First-principles data

SnMn3As (P-4m2) / LDA / volume: 17 Å³ per atom
ordered Cd0.5Hg0.25Zn0.25Se (P-4m2) / PET-OMAD-S (machine-learned potential) (remark: without LO-TO splitting) / highest zone-center phonon frequency: 203 cm⁻¹
wolframite-type ScTaO4 (P2/c), -3% uniaxial strain along [010] / PBEsol / volume: 11 Å³ per atom
GaAgP2S6 (C2) / rVV10 / hole mass (harmonic mean over directions): 0.839 m_e / shear modulus (Hill average): 16.03 GPa / Young's modulus (Hill average): 41.52 GPa / Poisson's ratio (Hill average): 0.295
ZnSrO2 (R-3m), at 6 GPa / r2SCAN (remark: without LO-TO splitting) / highest zone-center phonon frequency: 809 cm⁻¹
hexagonal-diamond Ge, +2% [1-100] uniaxial strain, lateral dimensions fixed / optB88-vdW / lowest optical phonon at the zone centre (negative if imaginary): 48.57 cm⁻¹
ordered In0.2Ga0.8P0.4As0.6 (R3m), at 1 GPa / r2SCAN / lowest optical phonon at the zone centre (negative if imaginary): 43.28 cm⁻¹
TlRhTiMg (F-43m) / PBEsol / calculated band gap: 0.5 eV
Zn2Ag2Y (I4/mmm), biaxially strained by +2.4% in the (110) plane / PBEsol / density of states within about 0.2 eV of the Fermi level: 0.540 states/eV per atom / energy relative to the unstrained cell: 10.60 meV/atom / mean in-plane stress, positive in tension: 3.722 GPa
Si7C (P-4m2), under biaxial strain of +1% in the (001) plane, other dimensions fixed / MS1 / energy relative to the unstrained cell: 2.740 meV/atom / mean in-plane stress, positive in tension: 2.549 GPa
1T-PdSe2 / HSE06 / density of states within about 0.4 eV of the Fermi level: 0.288 states/eV per atom
SrYIn4 (I-4m2) / r2SCAN / density of states within about 0.2 eV of the Fermi level: 0.557 states/eV per atom
rock-salt MgTe, at 2 GPa / GAM / calculated band gap: 0.3 eV [lab value: MgTe (phase not stated) at ambient pressure: band gap 3.5 eV (approximate value)]
HfPd4Au (F-43m) / HSE06 / formation energy: -0.5 eV per atom
HfLi3NaS4 (P-43m) / HSE06 / calculated band gap: 4.6 eV
ZnY5 (P4/mmm) / HISS / density of states within about 0.4 eV of the Fermi level: 1.071 states/eV per atom
AgFeI4 (I-4) / AM05 (remark: not the ground state) / formation energy: -0.4 eV per atom
MnSi2 (P4/mmm) / SevenNet-l3i5 (machine-learned potential) / lowest optical phonon at the zone centre (negative if imaginary): 249.4 cm⁻¹
Ni4AuPdRh2Ge4 (I4mm), biaxially strained by -0.8% in the (001) plane / r²SCAN+SOC / density of states within about 0.4 eV of the Fermi level: 0.290 states/eV per atom / energy relative to the unstrained cell: 1.430 meV/atom / mean in-plane stress, positive in tension: -2.134 GPa
Zn7S2Se3Te2 (R3m) / r²SCAN+rVV10 / hole mass (harmonic mean over directions): 0.307 m_e
Na2GeBr2Cl2 (Cmmm), +3% [010] uniaxial strain, lateral dimensions fixed / r2SCAN / energy relative to the unstrained cell: 2.531 meV/atom / uniaxial stress, positive in tension: 0.958 GPa
Ir3Mg (Imm2), at 6 GPa / PBEsol (remark: without LO-TO splitting) / highest zone-center phonon frequency: 361 cm⁻¹
ZnTi6Si (Pm-3) / PBEsol+DMFT / largest lasting moment of a d shell in the paramagnet: 0.242 μB / largest instantaneous moment of a d shell: 1.682 μB / mass enhancement of the quasiparticles: 1.256
ordered BaS0.25Se0.75 (R-3m) / SevenNet-l3i5 (machine-learned potential) / volume: 36 Å³ per atom
B2PSb (I-42d) / PBEsol / shear modulus (Hill average): 118.5 GPa / Young's modulus (Hill average): 275.1 GPa / elastic constant C11: 261.6 GPa / elastic constant C12: 69.00 GPa / elastic constant C13: 76.33 GPa
ordered Ga0.5Al0.5P (P-4m2), +3% uniaxial strain parallel to [100] / PBEsol+D3(BJ) / energy relative to the unstrained cell: 6.845 meV/atom / uniaxial stress, positive in tension: 3.642 GPa
3R beta-CuCNS / SCAN (remark: doubtful: it includes the strain energy of another functional's geometry) / formation energy: 0.1 eV per atom
Co3FeMn2Si6 (C2/m) / r2SCAN / bulk modulus: 257 GPa
RuLiF6 (P312), biaxially strained by +3% in the (11-20) plane / LMBJ / net magnetic moment: 0.4 μB per atom
ordered Hf0.5Zr0.5NbV2Ge2 (I4mm) / vdW-DF2 (remark: doubtful: it includes the strain energy of another functional's geometry) / formation energy: -0.3 eV per atom
Ga2La4N (I4/mmm) / PBEsol / formation energy: -0.7 eV per atom
CuGeSbTe (R3m) / HSE06 / calculated band gap: 0.0 eV